| crystal | case | theory | remark | result |
|---|---|---|---|---|
| SiO2 on Si3N4 | Si dangling bond (backed by three N) with B in place of the Si (charge -2; 6.6 Å into the amorphous Si3N4 from the interface; nearest its centre are B at 0.0 Å, N at 1.5 Å and N at 1.5 Å) in a stack | PBEsol on HSE06 geometries | atoms' shifts narrowly missed their lab check; one small model of the interface; its carriers may lie in a trap of the stack's own | initial-state contribution to the defect-induced Si 2p binding-energy shift ΔE_B of an individual atom 2.8 Å from the defect center (algebraically 3rd highest of 4 distinct shifts at that distance) -1.16 eV; change in Si 2p binding energy on introducing the defect (initial-state model, single-atom value, 2nd highest among 4 kinds of site 2.8 Å from the defect centre) -0.72 eV; defect-induced Si 2p XPS binding energy shift in the initial-state approximation for the one atom of the highest-valued of 4 types located 2.8 Å from the center of the defect -0.64 eV; initial-state Si 2p BE with the defect minus that without it, for one atom 2.9 Å from the defect center -1.90 eV; initial-state N 1s BE with the defect minus that without it, for one atom 3.1 Å from the defect center -0.86 eV; initial-state N 1s BE with the defect minus that without it, for one atom 3.2 Å from the defect center -1.17 eV |
| SiO2/Si(001) | regular Si-Si bond with added H (charge +1; 0.1 Å into the Si from the interface; nearest its centre are Si at 1.7 Å, Si at 2.0 Å and O at 2.1 Å) in a stack | PBEsol on HSE06 geometries | atoms' shifts narrowly missed their lab check; one small model of the interface; the passivant doesn't stay bonded at the defect; the named bond stays whole, and another breaks | initial-state Si 2p BE with the defect minus that without it, for one atom 5.8 Å from the defect center 0.34 eV |
| Si3N4/Si(111) | N vacancy (charge +1; 1.2 Å into the amorphous Si3N4 from the interface; nearest its centre are Si at 1.6 Å, Si at 1.7 Å and N at 2.6 Å) in a stack | PBEsol on HSE06 geometries | atoms' shifts narrowly missed their lab check; one small model of the interface; atoms move off their sites | initial-state Si 2p BE with the defect minus that without it, for one atom 3.5 Å from the defect center 0.26 eV; initial-state Si 2p BE with the defect minus that without it, for one atom 3.7 Å from the defect center 0.28 eV; defect-induced N 1s BE shift without final-state effects (one atom 3.7 Å from the defect center, lower signed value of the 2 site types there) 0.15 eV; defect-induced N 1s BE shift without final-state effects (one atom 3.7 Å from the defect center, higher signed value of the 2 site types there) 0.33 eV |
| a-SiO2 between two Mo(110) contacts (1.8 extra O/nm²) | La on Si's site (3.9 Å into the amorphous SiO2 from the electrode's outer plane; nearest its centre are La at 0.0 Å, O at 2.2 Å and O at 2.2 Å) in a stack | PBEsol on r2SCAN geometries | atoms' shifts narrowly missed their lab check; one small model of the interface; the stack has a lower, rebuilt form; includes a wider rearrangement of the stack; atoms move off their sites | initial-state Si 2p BE with the defect minus that without it, for one atom 3.9 Å from the defect center 0.24 eV; initial-state Si 2p BE with the defect minus that without it, for one atom 4.0 Å from the defect center -0.16 eV; initial-state O 1s BE with the defect minus that without it, for one atom 4.0 Å from the defect center -0.02 eV |
| SiO2/4H-SiC stack with (0001) and (000-1) interfaces | O vacancy (charge 0; 4.3 Å into the amorphous SiO2 from the interface at the C face (000-1) of 4H-SiC; nearest its centre are Si at 1.3 Å, Si at 1.3 Å and O at 2.3 Å) in a stack | PBEsol on HSE06 geometries | atoms' shifts narrowly missed their lab check; one small model of the interface | defect-induced Si 2p BE shift without final-state effects (one atom 1.3 Å from the defect center, lower signed value of the 2 site types there) -0.11 eV; defect-induced Si 2p BE shift without final-state effects (one atom 1.3 Å from the defect center, higher signed value of the 2 site types there) -0.04 eV; initial-state O 1s BE with the defect minus that without it, for one atom 2.3 Å from the defect center 0.03 eV; defect-induced O 1s BE shift without final-state effects (one atom 2.4 Å from the defect center, lower signed value of the 2 site types there) -0.04 eV; defect-induced O 1s BE shift without final-state effects (one atom 2.4 Å from the defect center, higher signed value of the 2 site types there) 0.05 eV; initial-state O 1s BE with the defect minus that without it, for one atom 2.5 Å from the defect center 0.00 eV |